Task: estimate the r2SCAN with HSE06 band edges + a polaron self-interaction correction result for the Li(Si) defect in Si2CN4 (space group Aea2) (Δμi = 0 for all elements, relative to the elemental phases) (remark: not checked against measurements).
Answer: defect formation energy with EF halfway between the VBM and CBM 4.48 eV and defect charge state q (EF at midgap) -2 e

Task: estimate the HSE06 hybrid DFT result for the Ce(Ta) defect in orthorhombic Ta2Bi2SrO9 (space group Cmc21) (Δμi = 0 for all elements, relative to the elemental phases) (remark: a hybrid suits this metal reservoir poorly; not checked against measurements).
Answer: defect formation energy with EF halfway between the VBM and CBM 0.92 eV, defect charge state q (EF at midgap) -1 e, defect formation energy at the valence band maximum (q = +1) 0.58 eV and defect formation energy at the valence band maximum (q = -1) 2.80 eV

Q: What does rev-vdW-DF2 with HSE06 band edges give for the K(Al) defect in Al2MgO4 spinel (space group Fd-3m) (Δμi = 0 for all elements, relative to the elemental phases) (remark: not converged with the cell's size; not checked against measurements)?
A: The defect formation energy with EF halfway between the VBM and CBM is 8.10 eV and the defect charge state q (EF at midgap) is -2 e.

Task: estimate the HSE06 hybrid DFT result for Ba on Al's site in GaAl7N8 (space group Cm) (an ordered alloy, on the 2a site with 4 N neighbours at a mean 1.90 Å, with the pure elements as reservoirs) (remark: a lower state may be missing; not checked against measurements).
Answer: defect formation energy with EF halfway between the VBM and CBM 6.63 eV, defect charge state q (EF at midgap) -1 e, defect formation energy at the valence band maximum (q = +2) 6.44 eV, defect formation energy at the valence band maximum (q = +1) 6.93 eV, defect formation energy at the valence band maximum (q = 0) 7.67 eV and defect formation energy at the valence band maximum (q = -1) 9.24 eV

Q: What does HSE06 hybrid DFT give for Ir on Zn's site in zinc-blende ZnSe (space group F-43m) (with the pure elements as reservoirs) (remark: a hybrid suits this metal reservoir poorly; not checked against measurements)?
A: The defect formation energy with EF halfway between the VBM and CBM is 3.33 eV, the defect charge state q (EF at midgap) is 0.00 e, the defect formation energy at the valence band maximum (q = +2) is 2.48 eV, the defect formation energy at the valence band maximum (q = +1) is 2.67 eV, the defect formation energy at the valence band maximum (q = 0) is 3.33 eV and the defect formation energy at the valence band maximum (q = -1) is 5.44 eV.

Q: What does rev-vdW-DF2 with HSE06 band edges give for the Zn(Al) defect in Al3InP4 (space group P-43m) (ordered alloy, elemental reference states for all atomic chemical potentials) (remark: not checked against measurements)?
A: The defect formation energy with EF halfway between the VBM and CBM is 1.01 eV and the defect charge state q (EF at midgap) is -1 e.

Task: estimate the rev-vdW-DF2 with HSE06 band edges result for Nb on Ba's site in tetragonal BaTiO3 (space group P4mm) (with the pure elements as reservoirs) (remark: the perfect host is probably unstable at 0 K; not checked against measurements).
Answer: defect formation energy with EF halfway between the VBM and CBM 0.99 eV and defect charge state q (EF at midgap) 3 e

Q: What does r2SCAN+rVV10 with HSE06 band edges give for the O(i) defect in ZnMgSe2 (space group P-4m2) (ordered alloy, elemental reference states for all atomic chemical potentials) (remark: a lower state may be missing; not checked against measurements)?
A: The defect formation energy with EF halfway between the VBM and CBM is -0.81 eV and the defect charge state q (EF at midgap) is 0.00 e.

Q: What does rev-vdW-DF2 with HSE06 band edges give for Sb on Zn's site in MgZnO2 (space group Pmc21) (an ordered alloy, with the pure elements as reservoirs) (remark: not checked against measurements)?
A: The defect formation energy with EF halfway between the VBM and CBM is 1.62 eV and the defect charge state q (EF at midgap) is 1 e.

Q: What does r2SCAN with HSE06 band edges give for the In(Al) defect in AlGa7As8 (space group F-43m) (ordered alloy, elemental reference states for all atomic chemical potentials) (remark: not checked against measurements)?
A: The defect formation energy with EF halfway between the VBM and CBM is 0.64 eV and the defect charge state q (EF at midgap) is 0.00 e.

Q: What does r2SCAN with HSE06 band edges give for interstitial Si in InAl3As4 (space group P-43m) (an ordered alloy, with the pure elements as reservoirs) (remark: a lower state may be missing; not checked against measurements)?
A: The defect formation energy with EF halfway between the VBM and CBM is 3.91 eV and the defect charge state q (EF at midgap) is 0.00 e.

Task: estimate the rev-vdW-DF2 with HSE06 band edges result for the Rh(Cd) defect in wurtzite CdS (space group P63mc) (Δμi = 0 for all elements, relative to the elemental phases) (remark: not checked against measurements).
Answer: defect formation energy with EF halfway between the VBM and CBM 2.53 eV and defect charge state q (EF at midgap) 0.00 e

Task: estimate the rev-vdW-DF2 with HSE06 band edges result for Ti on Zn's site in Zn4SeS3 (space group P-43m) (an ordered alloy, with the pure elements as reservoirs) (remark: not checked against measurements).
Answer: defect formation energy with EF halfway between the VBM and CBM 0.05 eV and defect charge state q (EF at midgap) 1 e

Q: What does rev-vdW-DF2 with HSE06 band edges give for Bi on Ge's site in alpha-GeSe (space group Pnma) (with the pure elements as reservoirs) (remark: not checked against measurements)?
A: The defect formation energy with EF halfway between the VBM and CBM is 0.34 eV and the defect charge state q (EF at midgap) is 1 e.

Task: estimate the r2SCAN+rVV10 with HSE06 band edges result for the Pb(Ge) defect in cristobalite-like GeSe2 (space group I-42d) (Δμi = 0 for all elements, relative to the elemental phases) (remark: not checked against measurements).
Answer: defect formation energy with EF halfway between the VBM and CBM 0.72 eV and defect charge state q (EF at midgap) 0.00 e

Task: estimate the rev-vdW-DF2 with HSE06 band edges result for B on Zn's site in MgZn3Se4 (space group P-43m) (an ordered alloy, with the pure elements as reservoirs) (remark: not checked against measurements).
Answer: defect formation energy with EF halfway between the VBM and CBM 2.17 eV and defect charge state q (EF at midgap) 1 e

Task: estimate the r2SCAN+rVV10 with HSE06 band edges result for the Ru(i) defect in antimonselite (Sb2Se3) (Δμi = 0 for all elements, relative to the elemental phases) (remark: a lower state may be missing; not checked against measurements).
Answer: defect formation energy with EF halfway between the VBM and CBM 0.76 eV and defect charge state q (EF at midgap) 2 e

Q: What does rev-vdW-DF2 with HSE06 band edges give for Al substituting for Bi in rhombohedral bismuth triselenide (space group No. 166) (chemical potentials referenced to the elemental phases) (remark: not checked against measurements)?
A: The defect formation energy with EF halfway between the VBM and CBM is -0.82 eV and the defect charge state q (EF at midgap) is 0.00 e.

Task: estimate the HSE06 hybrid DFT result for the Sc(Mg) defect in CdMg3Te4 (space group P-43m) (ordered alloy, elemental reference states for all atomic chemical potentials) (remark: a hybrid suits this metal reservoir poorly; not checked against measurements).
Answer: defect formation energy with EF halfway between the VBM and CBM -0.37 eV, defect charge state q (EF at midgap) 1 e, defect formation energy at the valence band maximum (q = +1) -1.75 eV and defect formation energy at the valence band maximum (q = 0) 0.40 eV

Q: What does HSE06 hybrid DFT give for the Cd(Hf) defect in ZrHfO4 (space group Cmmm) (Δμi = 0 for all elements, relative to the elemental phases) (remark: a hybrid suits this metal reservoir poorly; not checked against measurements)?
A: The defect formation energy with EF halfway between the VBM and CBM is 7.86 eV, the defect charge state q (EF at midgap) is -2 e, the defect formation energy at the valence band maximum (q = +2) is 10.40 eV, the defect formation energy at the valence band maximum (q = +1) is 10.97 eV and the defect formation energy at the valence band maximum (q = -2) is 13.22 eV.